Simulation summary

At the r2SCAN level, a Zr–B defect pair (Zr_Si–B_Si) in α-quartz silica in P3221, #154 (net charge -1 e) shows a Bader charge of O (one atom 4.2 Å from the defect's centre) of -1.62 e and a Bader charge of Si (one atom 4.7 Å from the defect's centre) of 3.22 e.